Simulation summary

1. vanadium gallium oxide (VGaO3) (P6_3/mmc, no. 194), (10-10) facet, thickness t = 8.2 Å: r²SCAN conduction band minimum below the vacuum level 4.28 eV
2. Ga5NP3As (R3m), (11-20) surface, 5.6 Å film: LDA conduction band minimum below the vacuum level 4.93 eV